Computed values

[r2SCAN+rVV10] OH-terminated α-cristobalite SiO2(101) bearing 4.9 single Si–OH groups per square nanometer, surface O atom (bonded to H and Si, and to Ga of the adsorbate; 0.1 Å above the adsorbate-free surface's top heavy atom) beside intact adsorbed Ga(tBu)3, coverage 0.61 per nm²: d(O–H) = 0.97 angstrom, d(O–Si) = 1.64 angstrom, d(O–Ga_ads) = 2.25 angstrom
[RPBE] a single Ni adatom on two layers of pseudomorphic Ni on Ru(0001) (remark: the same calculation in r2SCAN+rVV10 missed its lab check on metal adatoms; it's partly embedded in the top layer; the added element's arrangement is assumed): adatom adsorption energy E_ads (gas-phase atom as zero, negative if bound) = -3.554 eV
[collision-limit rate theory on PBE0-D3(BJ)//ωB97X-D3(BJ)] protolytic elimination of HCl from AlH2Cl + H2 to form AlH3 in the gas phase (remark: the same calculation in ωB97M-V missed its lab check on rates; no saddle was found, and the real rate may be far lower): log10 of an upper bound on the high-pressure-limit rate coefficient in cm³ molecule⁻¹ s⁻¹ at 100 °C = -29.7, log10 of an upper bound on the high-pressure-limit rate coefficient in cm³ molecule⁻¹ s⁻¹ at 200 °C = -25.2, log10 of an upper bound on the high-pressure-limit rate coefficient in cm³ molecule⁻¹ s⁻¹ at 300 °C = -22.3, log10 of an upper bound on the high-pressure-limit rate coefficient in cm³ molecule⁻¹ s⁻¹ at 400 °C = -20.3
[DD-PBE0 on HSE06 geometries] ZnO (zinc oxide), nearest-neighbor S_O–V_O pair, charge +1, spin 1/2, about Cs symmetry, nucleus: Zn with 3 O at 1.91 to 1.94 Å, 3.51 Å from the atom with the most spin (remark: this charge is never the stable one): ⁶⁷Zn quadrupolar coupling constant C_Q = 53.0 MHz, spin density integrated over the atom's Voronoi cell = 0.075 electrons
[HISS] HfZrO4 (HZO) (Pc, no. 7), nearest-neighbor Sc_Hf–V_O pair, on the O site with 2 Hf + 2 Zr neighbours at a mean 2.19 Å, net spin 0 μB at charge -1 and 1 μB at charge -2 (remark: the pair isn't bound at some charges; such values missed their lab check): vertical photoionization energy for electron emission from charge state -2 = 1.32 eV
[LAK ΔSCF on r2SCAN geometries] amorphous In-Ga-Zn-O (In:Ga:Zn = 2:3:1), metal with a share of the trapped electrons at an O vacancy (charge 0) (remark: not checked against measurements; a learned potential made the glass; some sites may ionize in a larger cell; some sites include a lasting rearrangement of the glass): avg. ΔBE(In 3d) (26 In sites, vs. mean In BE of the defect-free film) = -0.40 eV, In 3d BE shift vs. the defect-free film's In mean (lowest of 26 In sites) = -1.16 eV, maximum ΔE_B(In 3d) over 26 In-occupied sites, referenced to the mean for In in the defect-free film = 0.12 eV, intersite spread in the chemical shift of the In 3d photoelectron binding energy (1σ, restricted to the 26 sites where that atom is In) = 0.29 eV, In 3d core-level shift (CLS) averaged over the 8 sites with 3 O as bonded neighbours and referenced to the mean In binding energy in the defect-free film = -0.46 eV, In 3d core-level shift (CLS) averaged over the 13 sites with 4 O as bonded neighbours and referenced to the mean In binding energy in the defect-free film = -0.36 eV
[r2SCAN+rVV10] clean α-Al2O3(0001), surface Al atom (bonded to 3 O, and to P of the adsorbate; 0.2 Å above the adsorbate-free surface's top heavy atom) beside intact adsorbed PCl3, coverage 0.73 per nm² (remark: at best metastable, as a reacted form is lower): d(Al–O) = 1.70 angstrom, d(Al–P_ads) = 2.50 angstrom
[ωB97X-D3(BJ)] gas-phase reaction Rh(Me-amd)(CO)2 + PH3 → RhH(Me-amd)(PH2)(CO)2, Me-amd: N,N'-dimethylacetamidinate: Hirshfeld stockholder charge of the first reactant's rhodium atom = 0.22 e, reacting P-H bond distance in reactant 2 = 1.42 angstrom, Mayer bond order of the reacting P-H bond in the second reactant = 0.98, q(P) (Hirshfeld, second reactant) = 0.02 e
[r²SCAN] InP (indium phosphide), point defect P_i, charge +1, Cs symmetry, atom: the defect's P, with 2 P and 1 In as neighbours: Einstein frequency along the stiffest axis (all other atoms fixed) = 333 cm-1, Einstein-oscillator wavenumber ν̃_E for one atom vibrating along its second-stiffest axis in an otherwise rigid lattice = 320 cm-1, Einstein wavenumber along the softest principal axis (all other atoms fixed) = 259 cm-1
[RPBE on rescaled r2SCAN geometries] cubic ZrN (zirconium nitride) (Fm-3m, no. 225), interstitial phosphorus diffusion, at rest P takes a site of N and pushes that atom out (remark: not checked against measurements; the small cell strains the saddle, raising its energy): E_m (3D diffusion, without ZPE) = 2.68 eV, ZPE-corrected 3D migration barrier (ZPE from r2SCAN) = 2.65 eV
[LAK on r2SCAN geometries] amorphous oxide of In and Ga in the atomic ratio 1:2, O atom (bonded to 2 In and 1 Ga; to 3 In and 1 Ga without the defect; 3.96 Å from the defect) at an O vacancy holding one H (charge -1; as H on metal; the missing O was bonded to 1 In and 2 Ga; nearest metals Ga at 1.5 Å, In at 1.6 Å, Ga at 2.3 Å, Ga at 3.3 Å and In at 3.4 Å) (remark: such values missed their lab check; a learned potential made the glass; metals trap two of the electrons, and in HSE06 such forms are almost never as stable as charge +1; the sign means little, as η is near 1): electric quadrupole coupling constant C_Q of the O-17 nucleus = 3.21 MHz
[PBE0-D3(BJ)/SMD//B3LYP-D4] H3O⁺-assisted cleavage of the Si-Si bond in the silicon model cluster SiHF2-SiH3 by HF in water, 3 further explicit waters, etchant at 1 mol/L, its parts already together, associative path (remark: this method missed its lab check; the change with temperature is unreliable): base-10 logarithm of the per-bond Eyring rate in s⁻¹ at 80 °C and a pre-associated etchant concentration of 1 mol L⁻¹ = -5.6
[rev-vdW-DF2//r2SCAN+rVV10] Ge(111), with one H on each top Ge atom, after replacing 0.8 H per nm² by F, 1.25 nm² cell (remark: r2SCAN+rVV10 missed its lab check on level shifts): modification-induced vacuum level shift, measured against the potential deep inside the slab = 0.29 eV
[TASK] V_O defect in the interface region of a-SiO2 on a-InGaZnO4, interface model 2, 1.2 Å into the amorphous InGaZnO4 from interface 1 (remark: one site in one model; shallow levels aren't counted; the defect moves or rebonds away from this site; a lower structure may be missing): only stable charge state within the gap of amorphous InGaZnO4 = 2 e
[LAK on r2SCAN geometries] amorphous oxide of In and Zn in the atomic ratio 1:2, In atom (bonded to 5 O at 2.08 to 2.25 Å), defect-free, quenched sample 6 (remark: such values missed their lab check, which had only other elements; a learned potential made the glass): ¹¹⁵In quadrupolar coupling constant C_Q = 221 MHz
[r²SCAN] amorphous Ga-Zn oxide (Ga:Zn = 2:1), Ga atom (with a share of the trapped electrons; neighbours O at 1.86, 1.88 and 1.96 Å; nearest metal Ga at 2.46 Å; 1.48 Å from the defect) at an O vacancy (charge 0; the missing O was bonded to 3 Ga; nearest metals Ga at 1.5 Å, Ga at 1.9 Å, Ga at 2.2 Å, Ga at 3.1 Å and Zn at 3.4 Å) (remark: not checked against measurements; a learned potential made the glass; includes a lasting rearrangement of the glass; with the core hole its sign may differ): Ga 1s binding energy shift without final-state effects, relative to the Ga average in the defect-free film = 0.02 eV, initial-state gallium 1s core-electron binding energy minus that of the same atom without the defect = -0.14 eV
[RPBE//r2SCAN+rVV10] ZnF2(110) surface with one added formula unit of ZnF2, ligand transfer F* + BCl3 → Cl* + BFCl2, which hands Cl to the added Zn atom (originally bonded to 5 F), 1.65 nm² cell (remark: r2SCAN+rVV10 missed its lab check on barriers): ΔE‡ relative to the adsorbed state = -0.14 eV, transition state energy with respect to the separated reactants = -0.55 eV, E_TS − E_products(ads) = 0.32 eV
[ωB97M-V/C-PCM//B3LYP-D4] the aqueous cleavage of the Si-O bond of Si(C2H5)(CH3)2-OSiH3 (a cluster model of a silylated oxide or low-k film) by water (helped by H3PO4), 3 further explicit waters, etchant at 1 mol/L, direct path with no adduct (remark: this method missed its lab check; the change with temperature is unreliable): base-10 logarithm of the per-bond Eyring rate in s⁻¹ at 80 °C and an etchant concentration of 1 mol L⁻¹ = -5.2, base-10 logarithm of the per-bond Eyring rate in s⁻¹ at 160 °C and an etchant concentration of 1 mol L⁻¹ = -3.7
[HSE] h-boron nitride, nearest-neighbor N_B–H_i pair, at the measured lattice, charge -2, spin 1/2, about C1 symmetry, nucleus: N with 1 N at 1.35 Å and 2 B at 1.44 to 1.51 Å, 1.35 Å from the atom with the most spin: isotropic ¹⁴N hfcc = 44.1 MHz, ¹⁴N dipolar HFCC A_dip (A∥ = A_iso + 2A_dip) = 20.7 MHz, e²Qq/h (¹⁴N) = 3.57 MHz, EFG asymmetry (V_xx − V_yy)/V_zz = 0.22, spin density integrated over the atom's Voronoi cell = 0.345 electrons, net s-electron spin within the atom's projector augmented-wave sphere = 0.019 electrons
[optB88-vdW//rev-vdW-DF2] adsorbed SiH2Cl on Si-terminated NbSi2(10-12) carrying 16.9 pre-adsorbed Nb per nm², 1.53 nm² cell (remark: the same calculation in rev-vdW-DF2 missed its lab check on clean surfaces; the surface itself rearranges; the layer rearranges into a lower form than its reference; an adsorbed state may be short-lived; the layer is metastable): formation energy (gas-phase references: SiH4, HCl, H2) = -2.98 eV, weakening of adsorption relative to the clean surface (positive if weaker) = -1.38 eV
[r2SCAN+rVV10] Ni(s) (Fm-3m), etch reaction Ni(s) + 2 CO(g) → Ni(CO)2(g) (remark: not checked against measurements): total reaction energy per atom removed = 0.34 eV
[r2SCAN-D4/SMD//B3LYP-D4] aqueous cleavage of the Si-H bond of Si(OSiH3)2(SiH3)-H (a cluster model of silicon's native oxide) by HF with H3O⁺, 3 further explicit waters, etchant at 1 mol/L, its parts already together, associative path (remark: this method missed its lab check): Gibbs free energy of activation ΔG‡ at 25 °C for the greatest climb from the reactants or any previously reached minimum = 67.4 kJ mol⁻¹, base-10 logarithm of the per-bond Eyring rate in s⁻¹ at 25 °C and a pre-associated etchant concentration of 1 mol L⁻¹ = 1.0
[ωB97M-V/SMD//B3LYP-D4] OH⁻-induced cleavage of the Si-C bond of SiF3-C2H5 in water (cluster model of an as-deposited or plasma-treated low-k film), 3 further explicit waters, etchant at 1 mol/L, an alternative to the lowest path found, associative path (remark: this method missed its lab check): Gibbs free energy of activation ΔG‡ at 25 °C for the greatest climb from the reactants or any previously reached minimum = 146.7 kJ mol⁻¹
[HISS] C replacing O near the interface of an amorphous Al2O3 layer on amorphous InGa3Zn2O8, 5.9 Å into the amorphous InGa3Zn2O8 from interface 1 (remark: one site in one model; one charge is only metastable; the glass itself may hold the carrier; includes a wider rearrangement of the stack; an unsure charge correction; the same calculation in HSE06 missed its lab check): E(+6/+4) − E_V, with E_V of amorphous InGa3Zn2O8 = 4.52 eV
[r²SCAN] SiO2 on Si(001), Si dangling bond (backed by three Si, a centre of the Pb family) near the interface, 0.9 Å into the Si from interface 1, total charge 0, reaction: Si-H + H2O → Si-OH + H2 (remark: one path at one site in one model; the reactants have a lower arrangement; only H's modes are counted; not checked against measurements): zero-point energy correction to the forward activation energy, with hydrogen = -0.140 eV, zero-point energy correction to the forward activation energy, with deuterium = -0.099 eV, zero-point energy correction to the reverse barrier for hydrogen = 0.028 eV, zero-point contribution to the barrier of the back reaction with deuterium = 0.020 eV, ΔZPE of reaction for H = -0.168 eV, difference in zero-point energy between products and reactants, with deuterium = -0.119 eV
[r2SCAN+rVV10 on rescaled rev-vdW-DF2 geometries] outward diffusion of hydrogen at the ε-TaN(10-11) surface with N termination, the most weakly bound atom of an adsorbed layer of 9.5 H atoms/nm² (8 per cell), with the others left on the surface, from its most stable site 2.15 to 4.3 Å deep to that up to 2.15 Å deep (remark: not checked against measurements): energy barrier for the entire pathway, neglecting zero-point vibrational energy = 2.24 eV
[BEEF-vdW on rev-vdW-DF2 geometries] bare Al(111) substrate, ordered monolayer of the phosphonic acid C8H19O3P (R-PO(OH)2 → RPO3H* + ½ H2, R = octyl), 4.84 molecules per nm², 1 per cell (remark: this kind of calculation missed its lab check; such changes were mostly too negative; a thicker slab binds a little more weakly): work function change upon coating = -2.02 eV
[HSE] zircon (ZrSiO4), point defect Re_Zr, with the pure elements as reservoirs (remark: a hybrid suits this metal reservoir poorly; not checked against measurements): formation energy for E_F in the middle of the band gap = 9.31 eV, equilibrium charge state for a mid-gap Fermi level = 0.00 e, charge-state +3 formation energy (E_F at the VB maximum) = 3.42 eV, charge-state +2 formation energy (E_F at the VB maximum) = 4.25 eV, charge-state +1 formation energy (E_F at the VB maximum) = 6.25 eV, charge-state 0 formation energy (E_F at the VB maximum) = 9.31 eV
[r2SCAN + Landauer transport] the bcc W(110) / about 5 Å of melt-quenched TiN / bcc W(110) junction, the lowest in energy of 3 small samples, listed from the bottom up, close-packed rows parallel (remark: this method missed its lab check on sharp joins of pure metals; a learned potential made the glass; the film has reacted with the leads): resistance-area product = 3.54 fΩ m², average probability of electron reflection = 74.0 %, G/A (Landauer) = 0.2087 ×10¹⁵ S/m²
[HSE06 on r2SCAN geometries] amorphous In-Ga-Zn oxide (In:Ga:Zn = 1:2:1), O atom (bonded to 3 Ga; 3.06 Å from the defect) at an O vacancy holding one H (charge -1; as H on metal; the missing O was bonded to 1 In and 2 Ga; nearest metals Ga at 1.7 Å, Ga at 2.1 Å, Ga at 2.5 Å, In at 3.2 Å and In at 3.4 Å) (remark: such values missed their lab check; a learned potential made the glass; metals trap two of the electrons, and in HSE06 such forms are almost never as stable as charge +1; includes a lasting rearrangement of the glass): electric quadrupole coupling constant C_Q of the O-17 nucleus = 6.13 MHz
[r2SCAN+rVV10] anatase TiO2(101), bare, reaction NH3 → NH2* + H* (dissociative adsorption), 1.16 nm² cell (remark: this method missed its lab check on barriers): transition-state energy above the adsorbed reactants = 1.27 eV, TS energy relative to isolated reactants = -0.02 eV, E_a (reverse) = 0.03 eV
[r²SCAN] antipolar orthorhombic (Pbca) Hf0.5Zr0.5O2 doped with 12.5 cat.% La, charge-compensated by oxygen vacancies on 3.12% of the O sites, clamped to the polar phase's (001) plane at +2% biaxial strain, in its own lowest orientation, one quasi-random Hf14Zr14La4O62 cell (remark: not checked against measurements; the polar phase is strongly distorted): ΔE vs. polar Pca21 film = -5.5 meV per formula unit